Simulation summary

Formula, Case, Method, Remark, Bond dissociation energy at 0 K [eV]
gas-phase dissociation SnMeCl → SnMe + Cl, -, ωB97M-V//ωB97X-D3(BJ), not checked against measurements, 3.99
the gas-phase dissociation NF2Br → NF2 + Br, -, B2GP-PLYP-D3(BJ)//ωB97X-D3(BJ), not checked against measurements, 0.88
the gas-phase dissociation Hguan → (CH3)2NC(NH)NCH(CH3)2 + iPr, "parent molecule: N,N'-diisopropyl-N'',N''-dimethylguanidine", PBE0-D3(BJ)//ωB97X-D3(BJ), not checked against measurements, 3.13
gas-phase dissociation SiMe2(NMe2)2 → SiMe(NMe2)2 + CH3, -, CCSD(T)//ωB97X-D3(BJ), not checked against measurements, 3.92
gas-phase dissociation AsH2(NMe2) → AsH(NMe2) + H, -, PBE0-D3(BJ)//ωB97X-D3(BJ), not checked against measurements, 2.73
the gas-phase dissociation GaMe(NCO) → Ga(NCO) + CH3, -, r2SCAN-D4//ωB97X-D3(BJ), not checked against measurements, 0.94
Ge(SH)3(g) dissociating to Ge(SH)2(g) and SH(g), -, ωB97M-V//ωB97X-D3(BJ), not checked against measurements, 1.29
the gas-phase dissociation La(SiH3)Cl2 → La(SiH3)Cl + Cl, -, ωB97M-V//ωB97X-D3(BJ), not checked against measurements, 5.38
gas-phase HfCl2(NH2) fragmenting into HfCl(NH2) and atomic chlorine, -, r2SCAN-D4//ωB97X-D3(BJ), not checked against measurements; the spin-orbit correction may lower a closed shell slightly too much, 5.50
CoF(OH)(g) dissociating to CoF(g) and OH(g), -, B2GP-PLYP-D3(BJ)//ωB97X-D3(BJ), not checked against measurements; an electronic state is unsure; a ground state's spin is unsure, 4.41
gas-phase MoH2Cl4 fragmenting into MoH2Cl3 and atomic chlorine, -, CCSD(T)//ωB97X-D3(BJ), not checked against measurements; some of this molecule's thresholds have a large triples correction; the neutral has a lower form, 1.94
gas-phase SbOCl3 fragmenting into SbOCl2 and atomic chlorine, -, r2SCAN-D4//ωB97X-D3(BJ), not checked against measurements, 2.63
gas-phase dissociation TeH(NEtMe) → TeH + NEtMe, -, PBE0-D3(BJ)//ωB97X-D3(BJ), not checked against measurements, 1.57
gas-phase dissociation AcOEt → CH3CH2OCO + CH3, parent molecule: ethyl acetate, ωB97M-V//ωB97X-D3(BJ), not checked against measurements, 4.03
Mo(CO)3(PH3)(g) dissociating to Mo(CO)3(g) and PH3(g), -, r2SCAN-D4//ωB97X-D3(BJ), not checked against measurements, 1.28
gas-phase dissociation SiH2(thf) → SiH(thf) + H, thf: tetrahydrofuran, PBE0-D3(BJ)//ωB97X-D3(BJ), not checked against measurements, 3.14
gas-phase dissociation BHMeCl → BMeCl + H, -, r2SCAN-D4//ωB97X-D3(BJ), not checked against measurements, 4.20
the gas-phase dissociation Mo(EtCp)(CO) → Mo(EtCp) + CO, -, B2GP-PLYP-D3(BJ)//ωB97X-D3(BJ), not checked against measurements; spin-contaminated, 2.64
CoBr(CO)3(g) dissociating to CoBr(CO)2(g) and CO(g), -, B2GP-PLYP-D3(BJ)//ωB97X-D3(BJ), not checked against measurements; a ground state's spin is unsure, 1.09
gas-phase dissociation SiMeCl3 → SiMeCl2 + Cl, -, CCSD(T)//ωB97X-D3(BJ), not checked against measurements, 4.80
the gas-phase dissociation ZnFI → ZnI + F, -, ωB97M-V//ωB97X-D3(BJ), not checked against measurements, 5.09
gas-phase SiClBrI fragmenting into SiBrI and atomic chlorine, -, CCSD(T)//ωB97X-D3(BJ), not checked against measurements, 2.85
gas-phase dissociation CoCp(CNMe) → Co(CNMe) + Cp, CNMe: methyl isocyanide, ωB97M-V//ωB97X-D3(BJ), not checked against measurements; spin-contaminated, 3.81
gas-phase dissociation HfF2(NMe2) → HfF(NMe2) + F, -, r2SCAN-D4//ωB97X-D3(BJ), not checked against measurements, 7.22
gas-phase dissociation Hf(MeCp)2Me(OMe) → Hf(MeCp)Me(OMe) + MeCp, -, PBE0-D3(BJ)//ωB97X-D3(BJ), not checked against measurements, 3.93
the gas-phase dissociation AsH2(vinyl) → AsH2 + C2H3, -, B2GP-PLYP-D3(BJ)//ωB97X-D3(BJ), not checked against measurements, 3.02
the gas-phase dissociation MeN=CH2 → CH3NCH + H, parent molecule: N-methylmethanimine, B2GP-PLYP-D3(BJ)//ωB97X-D3(BJ), not checked against measurements, 4.00
TaF4(NCO)(g) dissociating to TaF4(g) and NCO(g), -, r2SCAN-D4//ωB97X-D3(BJ), not checked against measurements, 4.61
TiCl4(OH2)(g) dissociating to TiCl4(g) and H2O(g), -, PBE0-D3(BJ)//ωB97X-D3(BJ), not checked against measurements, 0.30
gas-phase ZnCl(OCH2CF3) fragmenting into Zn(OCH2CF3) and atomic chlorine, -, ωB97M-V//ωB97X-D3(BJ), not checked against measurements, 4.47
the gas-phase dissociation CrF → Cr + F, -, B2GP-PLYP-D3(BJ)//ωB97X-D3(BJ), not checked against measurements, 4.83
Pb–H bond in gas-phase PbH, -, r2SCAN-D4//ωB97X-D3(BJ), not checked against measurements; an atom's spin-orbit lowering may be too small, 1.95